wurtzite AlN in P63mc, B on Al's site next to interstitial H, net spin 0 μB at charge +1 and 1 μB at charge 0 by DFT (r2SCAN) (remark: one charge is never the lowest (negative U); such energies were too low in their lab check) => vertical emission energy if radiative (electron capture at charge +1) 0.38 eV, vertical photoionization energy (electron release from charge 0) 2.42 eV, vertical emission energy if radiative (hole capture at charge 0) 2.48 eV, vertical photoionization energy (hole release from charge +1) 4.52 eV
4H-SiC(1-100) with an overlayer of SiO$_{2}$, O vacancy (charge +2; 4.6 Å into the amorphous SiO2 from the interface; nearest its centre are O at 2.5 Å, O at 2.8 Å and Si at 3.2 Å) in a stack by PBEsol on HSE06 geometries (remark: atoms' shifts narrowly missed their lab check; one small model of the interface; atoms move off their sites) => initial-state Si 2p binding-energy shift caused by the defect (one atom 3.4 Å from the defect's centre) 1.06 eV, initial-state O 1s binding-energy shift caused by the defect (one atom 3.5 Å from the defect's centre) 1.28 eV, initial-state Si 2p binding-energy shift caused by the defect (one atom 3.5 Å from the defect's centre) 0.80 eV, initial-state O 1s binding-energy shift caused by the defect (one atom 3.6 Å from the defect's centre) 0.89 eV, initial-state O 1s binding-energy shift caused by the defect (one atom 3.7 Å from the defect's centre, the lower in value of 2 sorts there) 0.61 eV, initial-state O 1s binding-energy shift caused by the defect (one atom 3.7 Å from the defect's centre, the higher in value of 2 sorts there) 1.02 eV